DFT results

When a neutral Rb-on-K antisite defect in Rb₂KAg₃Sb₂ [R3̄m] (32-site supercell) is calculated with r²SCAN, the average outward relaxation of the first-neighbor shell around the defect is 0.005 Å and the maximum host-atom displacement is 0.013 Å.
We ran HSE12s on the (100) face of Pd₇Cu₅ [C2/m] (7.2 Å thick film) (remark: doubtful: it includes the strain energy of another functional's geometry) and found that its surface energy σ is 1.43 J/m2.
We ran GGA-PBEsol on Cr₃Ru [P4/mmm] (remark: without LO-TO splitting) and found that its highest-frequency Γ mode without LO–TO splitting is 335 1/cm.
We ran EAM (force field) on Pt₇Ag₄ [C2/m] and found that its softest optical mode frequency at q = 0 (negative if unstable) is 55.11 1/cm.
We ran GGA-PBEsol on the (110) face of Pd₄AuSn [C2/m] (7.1 Å thick film) (remark: doubtful) and found that its electronic density of states near the Fermi level (within about 0.2 eV) is 0.535 states/eV per atom.
We ran r²SCAN on the (100) face of Rh₅Pt₂ [I4/mmm] (6.7 Å thick film) and found that its work function φ is 4.72 eV.
When a 2D form of AlCl₃ [R3̄] (3-layer slab) is calculated with HSE06+D3, the effective mass of electrons is 1.31 m_e.
We ran r²SCAN on LaAuGa₂ [Cmcm] and found that its cell parameter a is 4.731 Å, its b is 10.57 Å, its cell length c is 6.708 Å, its mass per unit volume is 9.414 g/cc, its ⟨d_NN⟩ is 2.790 Å and its average distance d_avg from Au to the 11 nearest atoms is 3.046 Å.
When CeAgPb [P6₃mc] is calculated with PBEsol+SOC, the net magnetization is 0.32 μ_B/atom.
We ran HSE06+D3 on HgSe [Pnma] and found that its effective mass of electrons is 0.16 m_e. In the lab, HgSe (zinc blende, F-43m) shows an electron mass of 0.03 m_e.
We ran r2SCAN+rVV10 on MgC₂ [P4₂/mnm] and found that its theoretical bandgap energy is 2.83 eV.
When Sb4AsPTeS3 [Cm] is calculated with DFT-LDA (remark: doubtful: it includes the strain energy of another functional's geometry), the formation enthalpy is -0.17 eV per atom.
We ran DFT-LDA on the (10-10) surface of IrNi5 [P-62m] (11.3 Å film) (remark: doubtful: it includes the strain energy of another functional's geometry) and found that its surface energy σ is 3.00 J/m2.
We ran r²SCAN on the (001) face of CaAs₂ [Pnma] (10.4 Å thick film) and found that its theoretical bandgap energy is 0.00 eV.
When the (010) face of Sn₆SSe₅ [C2/m] (18.9 Å thick film) is calculated with SCAN+rVV10 (remark: doubtful: it includes the strain energy of another functional's geometry), the surface energy σ is 0.38 J/m2.
We ran r²SCAN on the (110) face of La₅Ag₄Cu [P4/mmm] (5.2 Å thick film) and found that its work function φ is 2.75 eV.
When the (112̄0) face of Hf₃NbAl₂C₂ [P3m1] (8.0 Å thick film) is calculated with HISS, the theoretical bandgap energy is 0.00 eV.
We ran r2SCAN+rVV10 on the (101̄0) face of Ti₃Cu₄Ge₂ [P6̄2m] (21.2 Å thick film) (remark: doubtful: it includes the strain energy of another functional's geometry) and found that its surface energy σ is 2.29 J/m2.
When a neutral vacancy on the In sublattice in Hf₃Rh₂In₃ [P31m] (relative to the pure elements, supercell of 48 atoms) is calculated with AM05 (remark: doubtful: it includes the strain energy of another functional's geometry), the energy of formation is 2.46 eV.
We ran HSE on the (110) face of Mo₄Cr₅ [I4/mmm] (6.3 Å thick film) (remark: doubtful: it includes the strain energy of another functional's geometry) and found that its surface energy σ is 3.28 J/m2.
When the (110) face of CuBiSF₂ [Cmcm] (7.3 Å thick film) is calculated with HISS+SOC, the conduction band minimum below the vacuum level is 3.35 eV.
When Ti2PdN [R-3m] is calculated with r2SCAN+D3(BJ), the electronic density of states near the Fermi level (within about 0.2 eV) is 0.542 states/eV per atom and the Fermi-surface average of v_F is 3.439 10⁵ m/s.
When a La dopant on a Ba site in BaPd₅ [P6/mmm] (1 of 6 replaced) is calculated with r²SCAN, the substitution energy is -1.42 eV.
When a vanadium dopant on a Fe site in L12 FePd₃ (1 of 8 replaced) is calculated with BEEF-vdW, the electronic density of states near the Fermi level (within about 0.4 eV) is 1.079 states/eV per atom, the spin polarisation of the electronic states near the Fermi level is -36.64 % and the maximum local spin moment is 3.344 Bohr magnetons.
When Zr₃Pd₂Pt₂As₄ [Fmm2] is calculated with HSE, the theoretical bandgap energy is 1.15 eV.
We ran MVS on a N dopant on an O site in LaOH [F4̄3m] (1 of 8 replaced) and found that its total spin magnetic moment of the cell is 0.995 Bohr magnetons and its maximum local spin moment is 0.510 Bohr magnetons.
When the (101̄0) face of Ru₂Ir₂CuAl₃ [R3̄m] (4.9 Å thick film) is calculated with PET-OMat-S (machine-learned potential), the surface energy σ is 2.34 J/m2.
When a neutral Co-on-Pd antisite defect in PdCoO₂ delafossite (relative to the pure elements, supercell of 28 atoms) is calculated with GGA-PBEsol (remark: doubtful), the energy of formation is 0.51 eV.
We ran r2SCAN+D3(BJ) on Y substituting for Mo in MoAl5 [C2/c] (1 in 6) and found that its substitution energy is 1.71 eV.
When Nb2Ti3C5 [C2/m] is calculated with r²SCAN, the electronic density of states near the Fermi level (within about 0.4 eV) is 0.273 states/eV per atom.
When a W dopant on an As site (3-fold site) in As₂Se₃ [C2/m] (1 of 12 replaced) is calculated with DFT-LDA (remark: doubtful: the moment doesn't fit the electron count, so bands are partly filled on this k-mesh), the total spin magnetic moment of the cell is 2.326 Bohr magnetons and the maximum local spin moment is 1.147 Bohr magnetons.
When a neutral O interstitial in CdZnO2 [I-42d] (32-atom cell, from the pure elements) is calculated with HSE (remark: doubtful: it includes the strain energy of another functional's geometry), the energy of formation is 1.81 eV.